r²SCAN run on a-InGaZnO₄ (low density, 5.24 g/cc), In atom (bonded to 6 O; 3.54 Å from the defect) at an O vacancy (charge +2; the missing O was bonded to 1 In, 1 Ga and 1 Zn; nearest metals In at 2.2 Å, Zn at 2.2 Å, Ga at 2.8 Å, Zn at 3.1 Å and In at 3.5 Å) (remark: not checked against measurements; a learned potential made the glass; includes a lasting rearrangement of the glass; without the cell's charged background, about 0.2 eV higher per unit of positive charge; with the core hole its sign may differ) finished: initial-state chemical shift of the In 1s binding energy from its mean in the defect-free film = -0.09 eV, In 1s binding energy shift in the initial-state approximation, relative to the same atom without the defect = 0.14 eV
PBEsol on rescaled r2SCAN geometries run on tantalum metal (space group Im-3m), self-supporting film (orientation (111), thickness 1.15 nm), 12 monolayers (remark: functionals differ widely on its moments) finished: density of states at the Fermi level = 1.48 states/(eV atom)
harmonic transition-state theory on RPBE//rev-vdW-DF2 run on decomposition of adsorbed SiCl₃F to adsorbed SiCl₂F and adsorbed Cl on the silicon-terminated (10-11) face of hexagonal MoSi₂ finished: log10 of the reverse reaction rate per site in s⁻¹ at unit coverages and 300 °C = 1.8, log10 γ at 300 °C, γ = reaction probability per gas-surface collision = -15.0
r2SCAN molecular dynamics run on (0001) face of graphite, one impact of a neutral 5 eV Ar atom, target at 0 K, bombarded at 45° to the normal, line of incidence 2.00 and 1.01 Å from two C atoms in the top surface plane, depth zero at the highest host atom, negative on the vacuum side (remark: one trajectory, not a mean) finished: projectile depth at 1.3 fs = -3.48 Å, projectile depth at 15.6 fs = -2.98 Å, projectile depth at 28.6 fs = -2.55 Å, projectile depth at 44.2 fs = -2.14 Å, projectile depth at 52 fs = -2.03 Å, projectile depth at 62.4 fs = -2.01 Å
harmonic transition-state theory on optB88-vdW//rev-vdW-DF2 run on H₂O(ads) → OH(ads) + H(ads) on Mo(110) at a Br precoverage of 6.2 nm⁻², slab area 1.12 × 10⁻¹⁴ cm² per cell (remark: the same calculation in rev-vdW-DF2 missed its lab check on clean surfaces' barriers; any barrier to entering the layer is left out) finished: log10 γ (reaction probability per gas-phase collision with the surface, no blocking by the layer, 300 °C) = -1.4
B2GP-PLYP-D3(BJ)//ωB97X-D3(BJ) run on the gas-phase dissociative electron attachment e⁻ + InH(NH3) → In(NH3) + H⁻ (remark: not checked against measurements) finished: reaction threshold energy from thermochemistry at 0 K = 1.96 eV
r2SCAN+rVV10 run on Si_Hf defect in a free-standing 1T-HfS₂ monolayer (remark: not checked against measurements) finished: formation energy when neutral (from diamond-structure Si and hcp Hf) = 4.32 eV
rev-vdW-DF2//r2SCAN+rVV10 run on clean amorphous HfO₂ surface, etch step *Hf + *OH + HBr(g) → *Hf-Br + H2O(g) (HBr turning OH into H2O; once the site has reacted with 1 HBr), periodic surface cell, 1.19 nm² in area (remark: not checked against measurements; a better way to the gas may need less; one patch of a glass that a learned potential made; the barrier may be largely the molecule's release from another site) finished: highest overall barrier between any state and a later state, with the desorption step counted = 1.56 eV